Formula  Space group  Functional  Remark  Maximum zone-center phonon frequency (no LO-TO splitting) [cm⁻¹]
AgInSn  R3m  PET-MAD-S 1.6 (machine-learned potential)  without LO-TO splitting  114